NiCo3Si4 (space group P4/mmm), Fe on the Co site (site 3 of 3), 16.7% Fe-doped by LDA => density of states within about 0.4 eV of the Fermi level 0.637 states/eV per atom, spin polarisation near the Fermi level -18.78 %, net spin moment of the cell 2.558 μB, largest spin moment on one atom 0.997 μB
Al6CuRu7 (space group P4/mmm) by HISS => density of states within about 0.4 eV of the Fermi level 0.615 states/eV per atom